* Nb3Ir2Se10 (P-1), 193Ir Mössbauer spectrum: r2SCAN+rVV10 iridium quadrupole splitting Δ 2.51 mm/s, electric field gradient (EFG) Vzz at iridium nuclei 15.9 ×10²¹ V/m², EFG asymmetry (Ir) 0.40